Within PBEsol, ZnGeTe3 in Pm is found to have a ρ_calc of 6.284 g/cc, an average nearest-neighbour interatomic distance of 2.721 Å, a lattice constant a of 9.702 Å, a b lattice parameter of 4.156 Å, a c-axis lattice parameter of 13.65 Å and a cell angle beta (conventional cell) of 90.85 deg. Within PBEsol, Cr2MoO9 in Cmmm is found to have a ρ_calc of 3.572 g/cc, an average nearest-neighbour interatomic distance of 1.805 Å, a lattice constant a of 6.957 Å, a b lattice parameter of 12.52 Å, a c-axis lattice parameter of 3.673 Å and an avg. distance from Cr to its 6 NNs of 1.805 Å.